| crystal | symmetry | theory | remark | excess enthalpy over a mechanical mixture of R-3m Ta2V3W and R-3m Ti2V3W [meV atom⁻¹] |
|---|---|---|---|---|
| TaTi3V6W2 | R3m | vdW-DF2 | doubtful: it includes the strain energy of another functional's geometry | -0.015 |